DFT results

ordered In0.25Ga0.75As0.5P0.5 (Pmm2) by HSE06 -> computed energy band gap 1.47 eV